Calculated properties

Within RPBE + harmonic transition-state theory on rescaled r2SCAN geometries and vibrations, diffusion of interstitial B in TiSi (space group Pnma) (direction of minimum diffusion coefficient: [001]) (remark: not checked against measurements; most of the impurity would be trapped at vacancies, so a measured diffusivity would be lower) is found to have a log10 of the diffusivity in m²/s (100 °C) of -31.7, a log10 of the diffusivity in m²/s (400 °C) of -20.2, a log10 of the diffusivity in m²/s (800 °C) of -14.9, an activation energy of diffusion (Arrhenius slope at 400 °C) of 1.91 eV and a log10 of the diffusion prefactor D0 in m²/s (400 °C) of -5.9.

Diffusion of interstitial Br in Mo (space group Im-3m) was studied in r2SCAN+rVV10 + harmonic transition-state theory on rescaled r2SCAN geometries and vibrations (remark: not checked against measurements; the small cell strains the interstitial, raising its energy; the small cell strains the saddle, raising its energy; rough, as the barrier is comparable to kT; most of the impurity would be trapped at vacancies, so a measured diffusivity would be lower), where its log10 of the diffusivity in m²/s (100 °C) equals -8.5, its log10 of the diffusivity in m²/s (400 °C) equals -8.3, its log10 of the diffusivity in m²/s (800 °C) equals -8.2, its activation energy of diffusion (Arrhenius slope at 400 °C) equals 0.03 eV and its log10 of the diffusion prefactor D0 in m²/s (400 °C) equals -8.1.

Diffusion of interstitial I in Al3Sc (space group Pm-3m) (resting state: I_Al + kicked-out Al) was studied in PBEsol + harmonic transition-state theory on rescaled r2SCAN geometries and vibrations (remark: not checked against measurements; the small cell strains the interstitial, raising its energy; the small cell strains the saddle, raising its energy; most of the impurity would be trapped at vacancies, so a measured diffusivity would be lower), where its log10 of the diffusivity in m²/s (100 °C) equals -23.5, its log10 of the diffusivity in m²/s (400 °C) equals -16.1, its log10 of the diffusivity in m²/s (800 °C) equals -12.7, its activation energy of diffusion (Arrhenius slope at 400 °C) equals 1.23 eV and its log10 of the diffusion prefactor D0 in m²/s (400 °C) equals -6.9.

Diffusion of interstitial Cl in RuAl (space group Pm-3m) was studied in r2SCAN+rVV10 + harmonic transition-state theory on rescaled r2SCAN geometries and vibrations (remark: not checked against measurements; the small cell strains the saddle, raising its energy; most of the impurity would be trapped at vacancies, so a measured diffusivity would be lower), where its log10 of the diffusivity in m²/s (100 °C) equals -26.0, its log10 of the diffusivity in m²/s (400 °C) equals -17.2, its log10 of the diffusivity in m²/s (800 °C) equals -13.1, its activation energy of diffusion (Arrhenius slope at 400 °C) equals 1.46 eV and its log10 of the diffusion prefactor D0 in m²/s (400 °C) equals -6.3.

Diffusion of interstitial C in Ni3Si (space group Pm-3m) was studied in r2SCAN+rVV10 + harmonic transition-state theory on rescaled r2SCAN geometries and vibrations (remark: not checked against measurements), where its log10 of the diffusivity in m²/s (100 °C) equals -33.9, its log10 of the diffusivity in m²/s (400 °C) equals -21.0, its log10 of the diffusivity in m²/s (800 °C) equals -14.9, its activation energy of diffusion (Arrhenius slope at 400 °C) equals 2.16 eV and its log10 of the diffusion prefactor D0 in m²/s (400 °C) equals -4.9.

Diffusion of interstitial N in Ru2Al3 (space group I4/mmm) (direction of minimum diffusion coefficient: [001]) was studied in RPBE + harmonic transition-state theory on rescaled r2SCAN geometries and vibrations (remark: not checked against measurements; reaching this path from the most stable site may cost more), where its log10 of the diffusivity in m²/s (100 °C) equals -33.5, its log10 of the diffusivity in m²/s (400 °C) equals -21.0, its log10 of the diffusivity in m²/s (800 °C) equals -15.3, its activation energy of diffusion (Arrhenius slope at 400 °C) equals 2.07 eV and its log10 of the diffusion prefactor D0 in m²/s (400 °C) equals -5.6.

Diffusion of interstitial H in Rh (space group Fm-3m) (over-barrier hopping only) was studied in PBEsol + harmonic transition-state theory on rescaled r2SCAN geometries and vibrations (remark: the same calculation in r2SCAN missed its lab check on activation energies), where its log10 of the diffusivity in m²/s (100 °C) equals -13.9, its log10 of the diffusivity in m²/s (400 °C) equals -10.5, its log10 of the diffusivity in m²/s (800 °C) equals -9.0, its activation energy of diffusion (Arrhenius slope at 400 °C) equals 0.55 eV and its log10 of the diffusion prefactor D0 in m²/s (400 °C) equals -6.4.

Within r2SCAN + harmonic transition-state theory, diffusion of interstitial S in TiSi2 (space group Fddd) (S on Si site at equilibrium with that atom displaced, a ≤ b ≤ c setting, along the slowest direction [100]) (remark: not checked against measurements; most of the impurity would be trapped at vacancies, so a measured diffusivity would be lower) is found to have a log10 of the diffusivity in m²/s (100 °C) of -24.0, a log10 of the diffusivity in m²/s (400 °C) of -16.3, a log10 of the diffusivity in m²/s (800 °C) of -12.8, an activation energy of diffusion (Arrhenius slope at 400 °C) of 1.27 eV and a log10 of the diffusion prefactor D0 in m²/s (400 °C) of -6.8.

Within PBEsol + harmonic transition-state theory on rescaled r2SCAN geometries and vibrations, one fluorine atom introduced into the amorphous Ta4N5 structure (average over structural realizations, tunnelling omitted) (remark: not checked against measurements; a most stable site has a host atom moved to another place, and a lower one may have been missed; an unconverged hop may be higher; for H in metallic glasses such barriers are mostly above the measured ones; a learned potential made the glass; may be off by several orders of magnitude) is found to have a log10 of the diffusivity in m²/s (25 °C) of -57.0, a log10 of the diffusivity in m²/s (100 °C) of -46.9 and a log10 of the diffusivity in m²/s (400 °C) of -29.0.

H migration by the interstitial mechanism in ZrSi2 (space group Cmcm) (no tunneling, in the fastest direction, along [100]) was studied in r2SCAN+rVV10 + harmonic transition-state theory on rescaled r2SCAN geometries and vibrations (remark: not checked against measurements; most of the impurity would be trapped at vacancies, so a measured diffusivity would be lower), where its log10 of the diffusivity in m²/s (100 °C) equals -10.5, its log10 of the diffusivity in m²/s (400 °C) equals -8.5, its log10 of the diffusivity in m²/s (800 °C) equals -7.6, its activation energy of diffusion (Arrhenius slope at 400 °C) equals 0.33 eV and its log10 of the diffusion prefactor D0 in m²/s (400 °C) equals -6.0.

H migration by the interstitial mechanism in NiAl (space group Pm-3m) (no tunneling) was studied in r2SCAN + harmonic transition-state theory (remark: not checked against measurements), where its log10 of the diffusivity in m²/s (100 °C) equals -13.9, its log10 of the diffusivity in m²/s (400 °C) equals -10.5, its log10 of the diffusivity in m²/s (800 °C) equals -8.9, its activation energy of diffusion (Arrhenius slope at 400 °C) equals 0.57 eV and its log10 of the diffusion prefactor D0 in m²/s (400 °C) equals -6.2.

Diffusion of interstitial S in NiSi (space group Pnma) (in its stable configuration S displaces Ni and occupies its site, along [010], where diffusion is fastest) was studied in r2SCAN + harmonic transition-state theory (remark: not checked against measurements; the small cell strains the saddle, raising its energy; the barrier within one plane is at rougher settings; one saddle of the network is mostly a move of host atoms, with an assumed prefactor; an unconverged hop may be higher; a lower path may have been missed; most of the impurity would be trapped at vacancies, so a measured diffusivity would be lower), where its log10 of the diffusivity in m²/s (100 °C) equals -26.0, its log10 of the diffusivity in m²/s (400 °C) equals -17.5, its log10 of the diffusivity in m²/s (800 °C) equals -13.5, its activation energy of diffusion (Arrhenius slope at 400 °C) equals 1.42 eV and its log10 of the diffusion prefactor D0 in m²/s (400 °C) equals -6.9.

Diffusion of interstitial B in Ti (space group P6_3/mmc) (easiest diffusion direction, lying in (001)) was studied in r2SCAN+rVV10 + harmonic transition-state theory on rescaled r2SCAN geometries and vibrations (remark: the same calculation in r2SCAN missed its lab check on diffusivities), where its log10 of the diffusivity in m²/s (100 °C) equals -22.8, its log10 of the diffusivity in m²/s (400 °C) equals -15.2, its log10 of the diffusivity in m²/s (800 °C) equals -11.6, its activation energy of diffusion (Arrhenius slope at 400 °C) equals 1.27 eV and its log10 of the diffusion prefactor D0 in m²/s (400 °C) equals -5.7.

He migration by the interstitial mechanism in TaN (space group P-6m2) (in the slowest direction, within the (001) plane) was studied in r2SCAN + harmonic transition-state theory (remark: not checked against measurements; most of the impurity would be trapped at vacancies, so a measured diffusivity would be lower), where its log10 of the diffusivity in m²/s (100 °C) equals -40.0, its log10 of the diffusivity in m²/s (400 °C) equals -24.6, its log10 of the diffusivity in m²/s (800 °C) equals -17.4, its activation energy of diffusion (Arrhenius slope at 400 °C) equals 2.57 eV and its log10 of the diffusion prefactor D0 in m²/s (400 °C) equals -5.3.

Diffusion of interstitial O in TiAl3 (space group I4/mmm) (direction of slowest transport, nearly the same in all directions) was studied in r2SCAN+rVV10 + harmonic transition-state theory on rescaled r2SCAN geometries and vibrations (remark: not checked against measurements), where its log10 of the diffusivity in m²/s (100 °C) equals -11.9, its log10 of the diffusivity in m²/s (400 °C) equals -9.3, its log10 of the diffusivity in m²/s (800 °C) equals -8.4, its activation energy of diffusion (Arrhenius slope at 400 °C) equals 0.37 eV and its log10 of the diffusion prefactor D0 in m²/s (400 °C) equals -6.5.

one oxygen atom introduced into the amorphous Ti37Al27C36 structure (average over structural realizations, tunnelling omitted) was studied in r2SCAN + harmonic transition-state theory (remark: not checked against measurements; the glass itself settled at a site, which makes this unsure; a site's energy may be too low, if the glass itself settled; a most stable site has a host atom moved to another place, and a lower one may have been missed; for H in metallic glasses such barriers are mostly above the measured ones; a learned potential made the glass; may be off by several orders of magnitude), where its log10 of the diffusivity in m²/s (25 °C) equals -33.9, its log10 of the diffusivity in m²/s (100 °C) equals -28.5 and its log10 of the diffusivity in m²/s (400 °C) equals -18.8.

Diffusion of interstitial H in VC (space group Fm-3m) (over-barrier hopping only) was studied in r2SCAN + harmonic transition-state theory (remark: not checked against measurements; run without spin, though r2SCAN would give the crystal moments; most of the impurity would be trapped at vacancies, so a measured diffusivity would be lower), where its log10 of the diffusivity in m²/s (100 °C) equals -10.5, its log10 of the diffusivity in m²/s (400 °C) equals -8.6, its log10 of the diffusivity in m²/s (800 °C) equals -7.7, its activation energy of diffusion (Arrhenius slope at 400 °C) equals 0.31 eV and its log10 of the diffusion prefactor D0 in m²/s (400 °C) equals -6.3.

Diffusion of interstitial H in MoP (space group P-6m2) (without tunneling correction, fastest diffusion direction [001]) was studied in PBEsol + harmonic transition-state theory on rescaled r2SCAN geometries and vibrations (remark: not checked against measurements), where its log10 of the diffusivity in m²/s (100 °C) equals -22.5, its log10 of the diffusivity in m²/s (400 °C) equals -15.0, its log10 of the diffusivity in m²/s (800 °C) equals -11.5, its activation energy of diffusion (Arrhenius slope at 400 °C) equals 1.25 eV and its log10 of the diffusion prefactor D0 in m²/s (400 °C) equals -5.7.

Diffusion of interstitial O in Zr (space group P6_3/mmc) (direction of maximum diffusivity, only weakly anisotropic) was studied in PBEsol + harmonic transition-state theory on rescaled r2SCAN geometries and vibrations (remark: the same calculation in r2SCAN missed its lab check on diffusivities), where its log10 of the diffusivity in m²/s (100 °C) equals -33.0, its log10 of the diffusivity in m²/s (400 °C) equals -21.0, its log10 of the diffusivity in m²/s (800 °C) equals -15.5, its activation energy of diffusion (Arrhenius slope at 400 °C) equals 1.99 eV and its log10 of the diffusion prefactor D0 in m²/s (400 °C) equals -6.1.

Within r2SCAN+rVV10 + harmonic transition-state theory on rescaled r2SCAN geometries and vibrations, diffusion of interstitial H in IrSi (space group Pnma) (without tunneling correction, fastest diffusion direction [010]) (remark: not checked against measurements) is found to have a log10 of the diffusivity in m²/s (100 °C) of -12.4, a log10 of the diffusivity in m²/s (400 °C) of -9.7, a log10 of the diffusivity in m²/s (800 °C) of -8.6, an activation energy of diffusion (Arrhenius slope at 400 °C) of 0.43 eV and a log10 of the diffusion prefactor D0 in m²/s (400 °C) of -6.5.

Within PBEsol + harmonic transition-state theory on rescaled r2SCAN geometries and vibrations, one oxygen atom introduced into the amorphous Ti42Si8N50 structure (average over structural realizations, tunnelling omitted) (remark: not checked against measurements; a saddle's energy may be too low, if the glass itself settled; for H in metallic glasses such barriers are mostly above the measured ones; a learned potential made the glass; may be off by several orders of magnitude) is found to have a log10 of the diffusivity in m²/s (25 °C) of -46.6, a log10 of the diffusivity in m²/s (100 °C) of -38.6 and a log10 of the diffusivity in m²/s (400 °C) of -24.3.

Within r2SCAN+rVV10 + harmonic transition-state theory on rescaled r2SCAN geometries and vibrations, C migration by the interstitial mechanism in CuAl2 (space group I4/mcm) (in the slowest direction, within the (001) plane) (remark: not checked against measurements) is found to have a log10 of the diffusivity in m²/s (100 °C) of -34.5, a log10 of the diffusivity in m²/s (400 °C) of -21.6, a log10 of the diffusivity in m²/s (800 °C) of -15.6, an activation energy of diffusion (Arrhenius slope at 400 °C) of 2.14 eV and a log10 of the diffusion prefactor D0 in m²/s (400 °C) of -5.6.

F migration by the interstitial mechanism in RuSi (space group Pm-3m) was studied in PBEsol + harmonic transition-state theory on rescaled r2SCAN geometries and vibrations (remark: not checked against measurements; most of the impurity would be trapped at vacancies, so a measured diffusivity would be lower), where its log10 of the diffusivity in m²/s (100 °C) equals -13.3, its log10 of the diffusivity in m²/s (400 °C) equals -10.3, its log10 of the diffusivity in m²/s (800 °C) equals -9.0, its activation energy of diffusion (Arrhenius slope at 400 °C) equals 0.49 eV and its log10 of the diffusion prefactor D0 in m²/s (400 °C) equals -6.7.

Diffusion of interstitial B in TiN (space group Fm-3m) was studied in RPBE + harmonic transition-state theory on rescaled r2SCAN geometries and vibrations (remark: not checked against measurements; most of the impurity would be trapped at vacancies, so a measured diffusivity would be lower), where its log10 of the diffusivity in m²/s (100 °C) equals -21.2, its log10 of the diffusivity in m²/s (400 °C) equals -14.9, its log10 of the diffusivity in m²/s (800 °C) equals -11.9, its activation energy of diffusion (Arrhenius slope at 400 °C) equals 1.06 eV and its log10 of the diffusion prefactor D0 in m²/s (400 °C) equals -6.9.

Diffusion of interstitial O in NbAl3 (space group I4/mmm) (easiest diffusion direction, lying in (001)) was studied in RPBE + harmonic transition-state theory on rescaled r2SCAN geometries and vibrations (remark: not checked against measurements), where its log10 of the diffusivity in m²/s (100 °C) equals -13.4, its log10 of the diffusivity in m²/s (400 °C) equals -10.3, its log10 of the diffusivity in m²/s (800 °C) equals -8.8, its activation energy of diffusion (Arrhenius slope at 400 °C) equals 0.52 eV and its log10 of the diffusion prefactor D0 in m²/s (400 °C) equals -6.4.

Within RPBE + harmonic transition-state theory on rescaled r2SCAN geometries and vibrations, C migration by the interstitial mechanism in OsAl (space group Pm-3m) (remark: not checked against measurements) is found to have a log10 of the diffusivity in m²/s (100 °C) of -28.0, a log10 of the diffusivity in m²/s (400 °C) of -18.3, a log10 of the diffusivity in m²/s (800 °C) of -13.9, an activation energy of diffusion (Arrhenius slope at 400 °C) of 1.60 eV and a log10 of the diffusion prefactor D0 in m²/s (400 °C) of -6.4.

one hydrogen atom introduced into the amorphous Ta50N32O18 structure (average over structural realizations, tunnelling omitted) was studied in PBEsol + harmonic transition-state theory on rescaled r2SCAN geometries and vibrations (remark: not checked against measurements; for H in metallic glasses such barriers are mostly above the measured ones; a learned potential made the glass; may be off by several orders of magnitude), where its log10 of the diffusivity in m²/s (25 °C) equals -25.3, its log10 of the diffusivity in m²/s (100 °C) equals -21.5 and its log10 of the diffusivity in m²/s (400 °C) equals -14.7.

Within r2SCAN+rVV10 + harmonic transition-state theory on rescaled r2SCAN geometries and vibrations, F migration by the interstitial mechanism in AuAl2 (space group Fm-3m) (remark: not checked against measurements; the barrier differs much at the rougher settings that chose the path; in at least one functional the barrier is too small to resolve) is found to have a log10 of the diffusivity in m²/s (100 °C) of -8.7, a log10 of the diffusivity in m²/s (400 °C) of -7.9, a log10 of the diffusivity in m²/s (800 °C) of -7.6, an activation energy of diffusion (Arrhenius slope at 400 °C) of 0.13 eV and a log10 of the diffusion prefactor D0 in m²/s (400 °C) of -7.0.

Diffusion of interstitial C in Ta (space group Im-3m) was studied in r2SCAN + harmonic transition-state theory (remark: this method missed its lab check on diffusivities), where its log10 of the diffusivity in m²/s (100 °C) equals -27.4, its log10 of the diffusivity in m²/s (400 °C) equals -18.1, its log10 of the diffusivity in m²/s (800 °C) equals -13.8, its activation energy of diffusion (Arrhenius slope at 400 °C) equals 1.54 eV and its log10 of the diffusion prefactor D0 in m²/s (400 °C) equals -6.5.

Diffusion of interstitial O in WC (space group P-6m2) (fastest direction: [001]) was studied in r2SCAN+rVV10 + harmonic transition-state theory on rescaled r2SCAN geometries and vibrations (remark: not checked against measurements; a lower path may have been missed; most of the impurity would be trapped at vacancies, so a measured diffusivity would be lower), where its log10 of the diffusivity in m²/s (100 °C) equals -44.3, its log10 of the diffusivity in m²/s (400 °C) equals -27.0, its log10 of the diffusivity in m²/s (800 °C) equals -18.9, its activation energy of diffusion (Arrhenius slope at 400 °C) equals 2.89 eV and its log10 of the diffusion prefactor D0 in m²/s (400 °C) equals -5.3.

one hydrogen atom introduced into the amorphous Ni50Zr50 structure (average over structural realizations, tunnelling omitted) was studied in PBEsol + harmonic transition-state theory on rescaled r2SCAN geometries and vibrations (remark: the same calculation in r2SCAN missed its lab check on diffusion barriers; the glass itself settled at a site, which makes this unsure; for H in metallic glasses such barriers are mostly above the measured ones; a learned potential made the glass; may be off by several orders of magnitude), where its log10 of the diffusivity in m²/s (25 °C) equals -17.9, its log10 of the diffusivity in m²/s (100 °C) equals -15.6 and its log10 of the diffusivity in m²/s (400 °C) equals -11.5.

Within RPBE + harmonic transition-state theory on rescaled r2SCAN geometries and vibrations, Cl migration by the interstitial mechanism in Ru (space group P63/mmc) (in the slowest direction, nearly isotropic) (remark: not checked against measurements; the small cell strains the interstitial, raising its energy; the small cell strains the saddle, raising its energy; most of the impurity would be trapped at vacancies, so a measured diffusivity would be lower) is found to have a log10 of the diffusivity in m²/s (100 °C) of -17.5, a log10 of the diffusivity in m²/s (400 °C) of -12.6, a log10 of the diffusivity in m²/s (800 °C) of -10.4, an activation energy of diffusion (Arrhenius slope at 400 °C) of 0.81 eV and a log10 of the diffusion prefactor D0 in m²/s (400 °C) of -6.6.